4H-SiC (P6_3mc), Ti incorporated on the Si sublattice, 4H polytype, charge -1, spin 1/2, on the quasi-cubic site of Si, about C1 symmetry, nucleus: Si with 4 C at 1.84 to 1.90 Å, 3.18 Å from the atom with the most spin, the lower in isotropic coupling's size of 2 such | r2SCAN on HSE06 geometries (remark: not fully relaxed; sensitive to the k-mesh) | atomic spin population (Voronoi partitioning): 0.013 electrons
bare (0001)-oriented cobalt surface, surface Co atom (bonded to H and 9 Co, and to Si of the adsorbate; 0.1 Å above the adsorbate-free surface's top heavy atom) beside reacted SiHCl3 (split into Cl2Si (on Co), H (on Co) and Cl (on Co)), adsorbate coverage of 1.19 per nm² | r2SCAN+rVV10 (remark: other products may be lower) | Co-H bond distance: 1.65 Å | minimum Co–Co bond length: 2.45 Å | upper end of the Co–Co bond-length range: 2.51 Å | interatomic distance of the Co-Si bond (substrate to adsorbate): 2.28 Å
dissociation of Si(CH3)3(OC(CH3)(CHC(CH3)(O)))* into acac* and Si(CH3)3* on the Ru(0001) surface, acac: acetylacetonate | optB88-vdW//rev-vdW-DF2 (remark: the same calculation in rev-vdW-DF2 missed its lab check) | forward activation barrier from the adsorbed reactant: 1.14 eV | saddle-point energy with respect to the gaseous reactant: -1.41 eV
gaseous InCl3(AsH3), name: (arsine)trichloroindium | ωB97X-D3(BJ) | E_ZPE: 0.768 eV | lowest harmonic frequency: 36 cm-1 | maximum harmonic vibrational wavenumber: 2368 cm-1
rutile-type TiO2 with 2 substitutional Al on the Ti sublattice and 1 vacancy on the O sublattice per 8-formula-unit cell, (001) film, biaxial strain η = +1%, minimum-energy configuration among those sampled, Cm space group, ideal rutile coordinates with a ≤ b, single domain, strain-clamped, at 0 K | r2SCAN+rVV10 with PBEsol's Born charges and ε∞ (remark: this method missed its lab check; r2SCAN+rVV10 missed a lab check of how strain shifts anatase's soft mode; undoped rutile TiO2 comes out much too soft) | P_ind normal to the film (E = 1 MV/cm, softer sense): 6.28 μC/cm2 | electrostatic energy density stored at 1 MV/cm in the dielectrically softer direction along the film normal: 3.13 J/cm³
Sn-alloyed polar Pca2₁ HfO2 with Sn on 18.8% of cation sites, zero pressure, single Hf26Sn6O64 SQS realization, lowest switching path found with all atoms free to move independently, 32 f.u. | GGA-PBEsol (remark: not checked against measurements; the path passes a structure below both polar states; the saddle is unconfirmed; its saddle is one of uniform reversal) | barrier height for polarization switching: 28.9 meV per formula unit
wz-CoO(0001) with 5.7 bridging OH nm⁻², as a model of the native oxide on cobalt, reaction O-H* + Ru(EtCp)2 → O-Ru(EtCp)* + EtCpH (Ru(EtCp)2 = bis(ethylcyclopentadienyl)ruthenium) at a full inhibitor layer of butanethiol (bound by BuSH + OH* → C4H9S* + H2O; 5.7 per nm²), less one molecule per cell,, lateral cell area 1.40 nm², under 10 Pa of gas | transition-state theory on rev-vdW-DF2//r2SCAN+rVV10 (remark: not checked against measurements; a structure isn't fully relaxed; from a constrained structure, not a true saddle; the final products' energy is unknown; this method nearly closes the oxide's gap; with estimated vibrations) | log10 of the net rate per site in s⁻¹ at 150 °C, ignoring competing reactions: -64.2 | log10 of the net rate per site in s⁻¹ at 250 °C, ignoring competing reactions: -52.1 | log10 of the net rate per site in s⁻¹ at 350 °C, ignoring competing reactions: -43.9
Cl + Y system (two neutral atoms in free space), lowest-energy electronic solution found | scalar-relativistic r2SCAN | energy of the HOMO with the atoms 1.1 Å apart: -3.36 eV | energy of the HOMO with the atoms 1.2 Å apart: -3.05 eV | energy of the HOMO with the atoms 1.3 Å apart: -2.87 eV | energy of the HOMO with the atoms 1.4 Å apart: -3.57 eV | energy of the HOMO with the atoms 1.5 Å apart: -3.56 eV | energy of the HOMO with the atoms 1.6 Å apart: -3.57 eV
a-InGaO (In:Ga = 2:1), O atom (neighbours Ga at 1.91 Å (which has 5 O), In at 2.23 Å (6 O), In at 2.47 Å (6 O), In at 2.50 Å (6 O), In at 2.52 Å (5 O); 2.79 Å from the defect) at interstitial H (charge -1; as H on metal; nearest metals In at 1.8 Å, In at 2.2 Å, Ga at 2.3 Å, In at 2.6 Å and Ga at 3.5 Å) | r2SCAN ΔSCF (remark: not checked against measurements; a learned potential made the glass; usually not the lowest form at this charge; without the cell's charged background, about 0.2 eV higher per unit of positive charge) | O 1s binding energy relative to the average for oxygen in the defect-free film: -0.25 eV
zinc-blende BP (F-43m), Ni incorporated on the B sublattice | G₀W₀@r2SCAN + r2SCAN relaxation energies (remark: less sure for a partly filled d or f shell; a charge may not be stable; not converged with the cell's size; not checked against measurements) | (-/2-) level relative to the valence band maximum: 2.03 eV
gaseous Ta(NEt)Br2, name: dibromo(ethylimido)tantalum | ωB97M-V//ωB97X-D3(BJ) (remark: not checked against measurements; a ground state's spin is unsure; spin-contaminated) | adiabatic electron affinity EA_ad: 1.51 eV
amorphous InGaZnO4 quenched at 3 K/ps, H atom (neighbours In at 1.78 Å (which has 5 O), In at 2.03 Å (4 O); nearest O at 2.54 and 2.55 Å) at an O vacancy holding one H (charge -1; as H on metal; the missing O was bonded to 2 In and 1 Zn; nearest metals Zn at 1.4 Å, Ga at 1.5 Å, In at 2.4 Å, Zn at 2.9 Å and Zn at 3.5 Å) | LAK on r2SCAN geometries (remark: such values missed their lab check, which had only other elements; a learned potential made the glass; metals trap two of the electrons, and in HSE06 such forms are almost never as stable as charge +1) | ²H quadrupole coupling constant C_Q: 0.054 MHz | asymmetry η_Q of the quadrupole coupling tensor: 0.49
A15 AlV3 | RPBE//rev-vdW-DF2 (remark: has imaginary modes) | enthalpy of formation: -0.14 eV atom⁻¹
Ag at the bcc Mo Σ11 (332)[1-10] symmetric tilt boundary, preferred segregation site, areal solute density 1/0.93 nm⁻² | r²SCAN | distance from the Ag solute to the nearest Mo atom: 2.59 Å | net Bader charge of the Ag solute: -0.80 e | Voronoi atomic volume of segregated Ag: 16.2 Å³
RhBi2 (P-1), r2SCAN structure, axes a < b < c | HSE06 + Boltzmann transport with a constant relaxation time (remark: the same calculation in r2SCAN missed its lab check on Hall coefficients for a constant mean free path; without dispersion, so weakly bound layers or chains may lie too far apart; a component's sign depends on the scattering that is assumed) | direction-averaged ordinary low-field Hall coefficient R_H at 295 K (negative for electrons): 18.6 ×10⁻¹⁰ m³/C
one Pt atom on free-standing single-layer trigonal-prismatic (1H) MoS2 with one top-face S vacancy, at 6% biaxial tensile strain | r2SCAN+rVV10 (remark: not checked against measurements) | through-layer migration barrier for an atom landing on the upper face, relative to its landing site: 1.97 eV | bottom-to-top penetration barrier (E_b) from the as-landed adsorbed state: 0.36 eV